Simulation summary

Ga2O3 with an amorphous structure, O atom (neighbours Ga at 1.82 Å (which has 4 O), Ga at 1.82 Å (4 O); H at 1.94 Å; 1.94 Å from the defect) with the most spin in its sphere at interstitial H (charge 0; as H on metal; nearest metals Ga at 1.8 Å, Ga at 2.5 Å, Ga at 2.5 Å, Ga at 2.8 Å and Ga at 3.0 Å); HSE06 on r²SCAN geometries (remark: a learned potential made the glass; this form is never the stable one in HSE06); s-like net spin within the atom's PAW radius 0.009 electrons; p-orbital spin population in the atom's PAW sphere 0.311 electrons
indium gallium oxide (amorphous, 1 In per 1 Ga), Ga atom (neighbours O at 1.84, 1.86, 1.88 and 1.91 Å; nearest metal Ga at 3.17 Å; 4.32 Å from the defect) at an O vacancy (charge +1; the missing O was bonded to 2 In and 1 Ga; nearest metals In at 1.9 Å, In at 2.0 Å, Ga at 2.3 Å, Ga at 3.6 Å and Ga at 3.6 Å); r2SCAN meta-GGA (remark: a learned potential made the glass; this form is never the stable one in HSE06); s-like net spin within the atom's PAW radius 0.006 electrons; p-orbital spin population in the atom's PAW sphere 0.005 electrons; d contribution to the atomic spin moment inside the PAW sphere 0.001 electrons
amorphous In-Ga-Zn-O (In:Ga:Zn = 2:1:2), O atom (neighbours Zn at 1.92 Å (which has 5 O), In at 2.01 Å (4 O), In at 2.02 Å (5 O); 3.02 Å from the defect) at an O vacancy (charge +1; the missing O was bonded to 2 In and 1 Zn; nearest metals In at 2.0 Å, In at 2.1 Å, Zn at 2.3 Å, Zn at 2.9 Å and Ga at 3.6 Å); LAK on r²SCAN geometries (remark: a learned potential made the glass; it may ionize in a larger cell; this form is never the stable one in HSE06); s-like net spin within the atom's PAW radius 0.005 electrons; p-orbital spin population in the atom's PAW sphere 0.039 electrons
amorphous In-Ga-Zn oxide (In:Ga:Zn = 3:2:1), H atom (neighbours Ga at 1.66 Å (which has 3 O), In at 2.40 Å (4 O); nearest O at 2.79 and 2.80 Å) at an O vacancy holding one H (charge 0; as H on metal; the missing O was bonded to 2 In, 1 Ga and 1 Zn; nearest metals Ga at 1.9 Å, In at 2.4 Å, Zn at 2.5 Å, In at 2.6 Å and In at 3.6 Å); LAK on r²SCAN geometries (remark: a learned potential made the glass; it may ionize in a larger cell; this form is never the stable one in HSE06); s-like net spin within the atom's PAW radius 0.031 electrons
gallium zinc oxide (amorphous, 1 Ga per 5 Zn), Zn atom (neighbours O at 1.85, 1.96, 2.09 and 2.13 Å; nearest metal Zn at 2.80 Å; 5.38 Å from the defect) at an O vacancy (charge +1; the missing O was bonded to 4 Zn; nearest metals Zn at 1.8 Å, Zn at 1.9 Å, Zn at 2.0 Å, Zn at 2.4 Å and Zn at 3.1 Å); LAK on r²SCAN geometries (remark: a learned potential made the glass; this form is never the stable one in HSE06); s-like net spin within the atom's PAW radius 0.002 electrons; p-orbital spin population in the atom's PAW sphere 0.002 electrons; d contribution to the atomic spin moment inside the PAW sphere 0.002 electrons
InGaZnO4 with an amorphous structure, O atom (neighbours Zn at 1.86 Å (which has 2 O), Zn at 2.00 Å (4 O), Zn at 2.01 Å (4 O), Zn at 2.04 Å (4 O); 2.8 Å from the defect) at an O vacancy (charge +1; the missing O was bonded to 1 Ga and 2 Zn; nearest metals Zn at 1.8 Å, Ga at 1.8 Å, Zn at 2.3 Å, Zn at 2.6 Å and Zn at 3.2 Å); HSE06 on r²SCAN geometries (remark: a learned potential made the glass; it may ionize in a larger cell; this form is never the stable one in HSE06); s-like net spin within the atom's PAW radius 0.005 electrons; p-orbital spin population in the atom's PAW sphere 0.064 electrons
amorphous In-Ga-Zn oxide (In:Ga:Zn = 2:3:1), O atom (neighbours Ga at 1.84 Å (which has 3 O), Ga at 1.88 Å (4 O), In at 2.48 Å (6 O); 3.01 Å from the defect) at an O vacancy (charge +1; the missing O was bonded to 1 In and 2 Ga; nearest metals Ga at 1.8 Å, In at 2.3 Å, Ga at 2.6 Å, Ga at 3.4 Å and Ga at 3.8 Å); HSE06 on r²SCAN geometries (remark: a learned potential made the glass; this form is never the stable one in HSE06); s-like net spin within the atom's PAW radius 0.006 electrons; p-orbital spin population in the atom's PAW sphere 0.062 electrons
amorphous In-Ga-Zn-O (In:Ga:Zn = 1:1:2), Zn atom (neighbours O at 1.90, 1.92, 1.94 and 2.05 Å; nearest metal Zn at 3.01 Å; 5.85 Å from the defect) at interstitial H (charge 0; as H on metal; nearest metals Zn at 1.7 Å, In at 1.8 Å, Zn at 2.7 Å, Ga at 3.3 Å and In at 3.4 Å); HSE06 on r²SCAN geometries (remark: a learned potential made the glass; the structure isn't a minimum in HSE06; this form is never the stable one in HSE06); s-like net spin within the atom's PAW radius -0.003 electrons; p-orbital spin population in the atom's PAW sphere 0.001 electrons; d contribution to the atomic spin moment inside the PAW sphere 0.014 electrons
gallium zinc oxide (amorphous, 5 Ga per 1 Zn), O atom (neighbours Ga at 1.85 Å (which has 3 O), Ga at 1.85 Å (4 O), Zn at 1.94 Å (3 O); 2.44 Å from the defect) at an O vacancy (charge +1; the missing O was bonded to 3 Ga and 1 Zn; nearest metals Ga at 1.6 Å, Zn at 2.2 Å, Ga at 2.5 Å, Ga at 2.5 Å and Ga at 3.2 Å); r2SCAN meta-GGA (remark: a learned potential made the glass; this form is never the stable one in HSE06); s-like net spin within the atom's PAW radius 0.009 electrons; p-orbital spin population in the atom's PAW sphere 0.055 electrons
indium gallium oxide (amorphous, 2 In per 1 Ga), In atom (neighbours O at 2.06, 2.08, 2.14, 2.25 and 2.38 Å; nearest metal In at 3.19 Å; 2.09 Å from the defect) at an O vacancy (charge +1; the missing O was bonded to 4 In; nearest metals In at 2.1 Å, In at 2.1 Å, In at 2.4 Å, In at 2.4 Å and Ga at 3.8 Å); r2SCAN meta-GGA (remark: a learned potential made the glass; it may ionize in a larger cell); s-like net spin within the atom's PAW radius 0.033 electrons; p-orbital spin population in the atom's PAW sphere 0.035 electrons; d contribution to the atomic spin moment inside the PAW sphere 0.013 electrons
amorphous In-Zn oxide (In:Zn = 1:1), In atom (neighbours O at 2.13, 2.14, 2.16, 2.20, 2.31 and 2.43 Å; nearest metal Zn at 3.11 Å; 4.53 Å from the defect) at an O vacancy (charge +1; the missing O was bonded to 3 In and 1 Zn; nearest metals In at 2.1 Å, In at 2.5 Å, Zn at 2.6 Å, In at 2.9 Å and Zn at 3.4 Å); HSE06 on r²SCAN geometries (remark: a learned potential made the glass; it may ionize in a larger cell; this form is never the stable one in HSE06); s-like net spin within the atom's PAW radius 0.004 electrons; p-orbital spin population in the atom's PAW sphere 0.002 electrons; d contribution to the atomic spin moment inside the PAW sphere 0.001 electrons
amorphous In-Ga-Zn oxide (In:Ga:Zn = 4:1:1), O atom (neighbours In at 2.08 Å (which has 4 O), In at 2.11 Å (6 O), Zn at 2.11 Å (4 O), In at 2.25 Å (6 O); 2.93 Å from the defect) at an O vacancy holding one H (charge 0; as H on metal; the missing O was bonded to 3 In and 1 Ga; nearest metals In at 1.8 Å, In at 1.9 Å, In at 2.5 Å, In at 3.3 Å and In at 3.4 Å); r2SCAN meta-GGA (remark: a learned potential made the glass; it may ionize in a larger cell; this form is never the stable one in HSE06); s-like net spin within the atom's PAW radius 0.007 electrons; p-orbital spin population in the atom's PAW sphere 0.079 electrons
amorphous Ga-Zn oxide (Ga:Zn = 1:1), Ga atom (neighbours O at 1.82, 1.83, 1.92 and 1.92 Å; nearest metal Zn at 2.84 Å; 7.72 Å from the defect) at an O vacancy holding one H (charge 0; as H on metal; the missing O was bonded to 2 Ga and 2 Zn; nearest metals Zn at 1.9 Å, Zn at 2.0 Å, Ga at 2.4 Å, Ga at 2.4 Å and Zn at 3.1 Å); r2SCAN meta-GGA (remark: a learned potential made the glass; this form is never the stable one in HSE06); s-like net spin within the atom's PAW radius 0.003 electrons; p-orbital spin population in the atom's PAW sphere 0.002 electrons; d contribution to the atomic spin moment inside the PAW sphere 0.000 electrons
amorphous In-Ga oxide (In:Ga = 1:5), O atom (neighbours Ga at 1.84 Å (which has 4 O), Ga at 1.85 Å (4 O), Ga at 1.96 Å (5 O); H at 2.12 Å; 2.12 Å from the defect) at interstitial H (charge 0; as unbonded H; nearest metals Ga at 2.2 Å, Ga at 2.9 Å, Ga at 3.0 Å, Ga at 3.1 Å and Ga at 3.1 Å); LAK on r²SCAN geometries (remark: a learned potential made the glass; this form is never the stable one in HSE06); s-like net spin within the atom's PAW radius 0.007 electrons; p-orbital spin population in the atom's PAW sphere 0.091 electrons
amorphous In-Ga-Zn oxide (In:Ga:Zn = 2:1:1), O atom (neighbours In at 2.15 Å (which has 5 O), In at 2.18 Å (5 O), In at 2.21 Å (6 O), In at 2.22 Å (5 O); 2.6 Å from the defect) at an O vacancy (charge +1; the missing O was bonded to 3 In and 1 Zn; nearest metals In at 2.0 Å, Zn at 2.1 Å, In at 2.3 Å, In at 2.3 Å and In at 3.7 Å); r2SCAN meta-GGA (remark: a learned potential made the glass; it may ionize in a larger cell; this form is never the stable one in HSE06); s-like net spin within the atom's PAW radius 0.009 electrons; p-orbital spin population in the atom's PAW sphere 0.027 electrons
amorphous In-Ga-Zn oxide (In:Ga:Zn = 1:3:2), H atom (neighbours Zn at 1.64 Å (which has 3 O), Ga at 1.80 Å (4 O); nearest O at 2.51 and 2.56 Å) at an O vacancy holding one H (charge 0; as H on metal; the missing O was bonded to 1 In, 1 Ga and 2 Zn; nearest metals Ga at 1.6 Å, Zn at 1.9 Å, In at 2.6 Å, Zn at 2.6 Å and Zn at 3.6 Å); HSE06 on r²SCAN geometries (remark: a learned potential made the glass; it may ionize in a larger cell; this form is never the stable one in HSE06); s-like net spin within the atom's PAW radius 0.002 electrons
amorphous In-Ga-Zn oxide (In:Ga:Zn = 3:1:2), Zn atom (neighbours O at 1.88, 1.97 and 2.04 Å; nearest metal Zn at 2.82 Å; 2.09 Å from the defect) at an O vacancy (charge +1; the missing O was bonded to 1 In, 1 Ga and 2 Zn; nearest metals Zn at 2.1 Å, Zn at 2.1 Å, In at 2.5 Å, Ga at 2.9 Å and Ga at 3.2 Å); r2SCAN meta-GGA (remark: a learned potential made the glass; it may ionize in a larger cell; this form is never the stable one in HSE06); s-like net spin within the atom's PAW radius 0.036 electrons; p-orbital spin population in the atom's PAW sphere 0.032 electrons; d contribution to the atomic spin moment inside the PAW sphere 0.006 electrons
amorphous In-Zn oxide (In:Zn = 1:2), Zn atom (neighbours O at 1.97, 1.97, 1.99 and 2.01 Å; nearest metal Zn at 2.75 Å; 2.27 Å from the defect) at interstitial H (charge 0; as H on metal; nearest metals Zn at 1.7 Å, In at 2.0 Å, Zn at 2.3 Å, In at 2.8 Å and In at 2.9 Å); LAK on r²SCAN geometries (remark: a learned potential made the glass; the structure isn't a minimum in HSE06; this form is never the stable one in HSE06); s-like net spin within the atom's PAW radius -0.003 electrons; p-orbital spin population in the atom's PAW sphere -0.003 electrons; d contribution to the atomic spin moment inside the PAW sphere 0.006 electrons
indium gallium oxide (amorphous, 1 In per 2 Ga), H atom (neighbours Ga at 1.68 Å (which has 4 O), Ga at 1.70 Å (4 O); nearest O at 2.47 and 2.52 Å) at an O vacancy holding one H (charge 0; as H on metal; the missing O was bonded to 1 In and 2 Ga; nearest metals Ga at 1.6 Å, Ga at 1.7 Å, In at 2.9 Å, Ga at 3.1 Å and Ga at 3.2 Å); r2SCAN meta-GGA (remark: a learned potential made the glass; this form is never the stable one in HSE06); s-like net spin within the atom's PAW radius 0.002 electrons
gallium zinc oxide (amorphous, 2 Ga per 1 Zn), O atom (neighbours Ga at 1.77 Å (which has 3 O), Zn at 1.96 Å (5 O), Zn at 1.99 Å (4 O); 2.62 Å from the defect) at an O vacancy holding two H (charge +1; as two H on metals; the missing O was bonded to 2 Ga and 1 Zn; nearest metals Zn at 1.8 Å, Ga at 1.9 Å, Ga at 2.2 Å, Ga at 3.0 Å and Ga at 3.3 Å); LAK on r²SCAN geometries (remark: a learned potential made the glass; the structure isn't a minimum in HSE06; this form is never the stable one in HSE06); s-like net spin within the atom's PAW radius 0.002 electrons; p-orbital spin population in the atom's PAW sphere 0.093 electrons
amorphous In-Ga-Zn oxide (In:Ga:Zn = 1:2:1), Zn atom (neighbours O at 1.95, 1.98, 2.01 and 2.04 Å; nearest metal Ga at 3.01 Å; 3.17 Å from the defect) at interstitial H (charge 0; as H on metal; nearest metals Zn at 1.6 Å, Ga at 2.6 Å, Zn at 3.2 Å, Ga at 3.4 Å and In at 3.4 Å); HSE06 on r²SCAN geometries (remark: a learned potential made the glass; the structure isn't a minimum in HSE06; this form is never the stable one in HSE06); s-like net spin within the atom's PAW radius -0.002 electrons; p-orbital spin population in the atom's PAW sphere -0.001 electrons; d contribution to the atomic spin moment inside the PAW sphere 0.002 electrons
amorphous In-Ga-Zn-O (In:Ga:Zn = 5:1:6), O atom (neighbours Ga at 1.80 Å (which has 3 O), Zn at 2.10 Å (4 O), In at 2.32 Å (6 O), In at 2.34 Å (6 O); 2.58 Å from the defect) at an O vacancy (charge +1; the missing O was bonded to 1 In, 1 Ga and 2 Zn; nearest metals Ga at 1.7 Å, Zn at 1.8 Å, Zn at 2.0 Å, In at 2.6 Å and Zn at 3.3 Å); HSE06 on r²SCAN geometries (remark: a learned potential made the glass; this form is never the stable one in HSE06); s-like net spin within the atom's PAW radius 0.003 electrons; p-orbital spin population in the atom's PAW sphere 0.050 electrons
amorphous In-Ga-Zn-O (In:Ga:Zn = 5:1:3), In atom (neighbours O at 2.13, 2.16, 2.16, 2.20, 2.24 and 2.25 Å; nearest metal Ga at 2.90 Å; 2.87 Å from the defect) at interstitial H (charge 0; as H on metal; nearest metals Zn at 1.7 Å, In at 2.7 Å, In at 2.9 Å, Zn at 2.9 Å and In at 3.5 Å); HSE06 on r²SCAN geometries (remark: a learned potential made the glass; the structure isn't a minimum in HSE06; this form is never the stable one in HSE06); s-like net spin within the atom's PAW radius -0.002 electrons; p-orbital spin population in the atom's PAW sphere -0.002 electrons; d contribution to the atomic spin moment inside the PAW sphere 0.000 electrons
amorphous In-Ga-Zn-O (In:Ga:Zn = 2:1:3), In atom (neighbours O at 2.08, 2.12, 2.15, 2.22 and 2.23 Å; nearest metal Ga at 3.13 Å; 4.61 Å from the defect) at an O vacancy (charge +1; the missing O was bonded to 1 Ga and 2 Zn; nearest metals Ga at 1.7 Å, Zn at 2.0 Å, Zn at 2.1 Å, Zn at 3.0 Å and Ga at 3.5 Å); HSE06 on r²SCAN geometries (remark: a learned potential made the glass; this form is never the stable one in HSE06); s-like net spin within the atom's PAW radius 0.003 electrons; p-orbital spin population in the atom's PAW sphere 0.001 electrons; d contribution to the atomic spin moment inside the PAW sphere 0.001 electrons
amorphous In-Ga-Zn-O (In:Ga:Zn = 1:3:6), Ga atom (neighbours O at 1.85, 1.91 and 1.92 Å; nearest metal Ga at 3.11 Å; 1.71 Å from the defect) with the most spin in its sphere at an O vacancy (charge +1; the missing O was bonded to 1 In, 2 Ga and 1 Zn; nearest metals Ga at 1.7 Å, Zn at 2.2 Å, In at 2.6 Å, Ga at 2.8 Å and Ga at 3.1 Å); HSE06 on r²SCAN geometries (remark: a learned potential made the glass; this form is never the stable one in HSE06); s-like net spin within the atom's PAW radius 0.122 electrons; p-orbital spin population in the atom's PAW sphere 0.095 electrons; d contribution to the atomic spin moment inside the PAW sphere 0.008 electrons